DFT results

transition-state theory on HSE06//r²SCAN+rVV10 with r²SCAN+rVV10's prefactor gives a single Ru adatom on bare β-Si3N4(0001) (remark: the same calculation in r2SCAN+rVV10 missed its lab check on barriers; assumes that the spin changes freely along the path; the surface is metastable, as it has a lower form) a rate constant k$_{hop}$(25 °C) per path, easiest direction of 9.2e-28 s⁻¹, a rate constant k$_{hop}$(100 °C) per path, easiest direction of 8.5e-20 s⁻¹, a rate constant k$_{hop}$(250 °C) per path, easiest direction of 1e-10 s⁻¹ and a rate constant k$_{hop}$(400 °C) per path, easiest direction of 1.1e-05 s⁻¹.